First-principles data

We ran mBEEF on Pt2 S10 Sn2 Ti1 (space group P3m1) and found that its directionally averaged hole effective mass (harmonic mean) is 1.968 m_e.

We ran r2SCAN+D3(BJ) on Br3 Ge1 H4 N1 (space group R3) and found that its directionally averaged hole effective mass (harmonic mean) is 0.327 m_e and its median photon energy hν for optical transitions is 6.275 eV.